Within HISS, a Si dangling bond (backed by three Si, a model of the Pb1 centre) with added H near the interface of interface between SiO<sub>2</sub> and Si(001) in model 2 (1.1 Å into the Si from interface 2) (remark: one site in one model; shallow levels aren't counted; a lower structure may be missing) is found to have a stable charge across the gap of Si of 0.00 e.

a regular Si atom (as a self-trapping site) near the interface of HfO2/SiO2 on Si(001) (0.2 Å into the amorphous HfO2 from interface 2, the first interface of SiO2 with HfO2, at a site bonded to 4 O) was studied in hybrid DFT (HSE06) (remark: one site in one model; shallow levels aren't counted), where its stable charge across the gap of Si equals 0.00 e.